Calculated properties

Crystal  Space group  Case  Method  Remark  Result  measured
ZrTiSe3Te  Cm  -3% biaxial strain in the (100) plane, other dimensions held  rev-vdW-DF2  -  computed E$_{gap}$ 0.00 eV  -
Hf9Ni11  I4/m  -  BEEF-vdW  -  density of states within about 0.4 eV of the Fermi energy 0.699 states/eV per atom  -
Bi1 O6 P1 Sr1  No. 149  -  SevenNet-0 (machine-learned potential)  without LO-TO splitting  top zone-centre optical mode 667 1/cm  -
Sc2FeTl4Sn2  I4/mmm  on the lattice of Sc2FeAl4Sn2  HSE06  -  computed E$_{gap}$ 0.00 eV  -
Y3PS2  C2/m  C2/m order  optB88-vdW  -  density of states within about 0.4 eV of the Fermi energy 0.369 states/eV per atom  -
Pt2 Se8 Sn1 Zr1  No. 1  (001)-plane biaxial strain: +1%  HSE06  -  computed E$_{gap}$ 1.13 eV  -
Cs1 O8 S2 V1  No. 12  -  PBEsol  -  density of states within about 0.4 eV of the Fermi energy 0.273 states/eV per atom; spin polarization near E$_F$ 100 %; largest on-site spin moment 1.849 μB  -
C6 N6 O3  No. 4  -  DD-r²SCANH  -  computed smallest direct gap 5.369 eV  -
Cs2 O2 Pd1  No. 71  -  CAM-B3LYP  -  computed smallest direct gap 6.181 eV  -
C$_4$H$_6$N$_2$Te$_2$Ge  No. 59  at p = 3 GPa  LDA  -  computed smallest direct gap 1.999 eV  -
Al1 Rh7  No. 225  -  r²SCAN  -  E$_{form}$ -0.29 eV/atom  -
Al2 Mn1  No. 123  -  PBEsol  -  magnetization M 0.39 Bohr magnetons per atom  -
Pt1 S3 Se3 Sn2  No. 156  (0001)-plane biaxial strain: -0.8%  HSE06+D3  -  atomic volume 23.0 Å^3/atom  -
Mo1 Ta7  No. 139  +1.5% equibiaxial strain in (001), other strain components zero  r²SCAN  -  average nearest-neighbor distance 2.858 Å; shortest Ta–X distance (X in the first shell) 2.852 Å; maximum first-shell bond length around tantalum 3.362 Å  -
Hg1 In4 P4 Se1  No. 160  -  r²SCAN  -  hole effective mass (harmonic mean over directions) 0.159 m₀  -
Bi1 Pd2 Te1  No. 187  -  BLYP  -  atomic volume 24.6 Å^3/atom  -
Bi1 Br1 Cl1 O4 Sb1 Sr2  No. 6  at p = 8 GPa  r²SCAN  -  average electron effective mass 0.67 m₀  -
F6 Sb1 Tl1  No. 148  -  HSEsol  -  computed smallest direct gap 5.497 eV; hole effective mass (harmonic mean over directions) 3.467 m₀  -
Au3 S4 Zr1  No. 215  -  PBEsol  without LO-TO splitting  top zone-centre optical mode 357 1/cm  -
Cr1 N1 Ru2 Zn1  No. 123  -  HSE06  -  magnetization M 0.51 Bohr magnetons per atom  -
LaGeTeO6  P312  -  SOGGA11  -  computed E$_{gap}$ 0.00 eV  -
Au3 Mo1  No. 166  -  HSEsol  -  lowest q = 0 optical phonon frequency ν$_{opt}$ (minus sign if imaginary) 40.94 1/cm  -
Bi1 In2 Ni3  No. 187  -  r²SCAN  -  length of lattice vector a 5.320 Å; lattice parameter c 4.366 Å; theoretical density 9.540 g/cm³; average nearest-neighbor distance 2.642 Å  -
Hg1 N1 Ta3  No. 63  -  MACE-MPA-0 (machine-learned potential)  -  lowest q = 0 optical phonon frequency ν$_{opt}$ (minus sign if imaginary) 42.15 1/cm  -
Co3 Mn2 Si1  No. 65  -  SevenNet-0 (machine-learned potential)  -  lowest q = 0 optical phonon frequency ν$_{opt}$ (minus sign if imaginary) -41.98 1/cm  -
Ag1 Li2 S3 Se1 Ta1  No. 1  -  TM  doubtful: it includes the strain energy of another functional's geometry  E$_{form}$ -0.69 eV/atom  -
Co1 Ga8 Ni3 Sc4  No. 8  -  LDA  -  computed E$_{gap}$ 0.00 eV  -
La2 Pd3 Sb4 Zn1  No. 115  -  r²SCAN  -  E$_{form}$ -0.85 eV/atom  -
Mn1 O4 Pd1  No. 12  -  r²SCAN+D3(BJ)  -  largest on-site spin moment 2.924 μB  -
Pt2 Se5 Te3 V2  No. 156  -  rVV10  -  theoretical density 7.390 g/cm³; average nearest-neighbor distance 2.631 Å; length of lattice vector a 3.789 Å; lattice parameter c 22.95 Å; average distance from the V site to its 6 nearest neighbors 2.672 Å  -
H2 La2 S1 Te1  No. 164  under uniaxial strain of +2% in the [1-100] direction  evGW0@r²SCAN  -  computed E$_{gap}$ 3.11 eV  -
C1 O2  No. 136  at p = 2 GPa  HSE06+D3  -  length of lattice vector a 4.090 Å; lattice parameter c 4.611 Å; theoretical density 1.895 g/cm³; average nearest-neighbor distance 1.161 Å; shortest C–X distance (X in the first shell) 1.161 Å; maximum first-shell bond length around carbon 1.161 Å  C1 O2 (solid, Pa-3) at ambient pressure: density = 1.53 g/cm³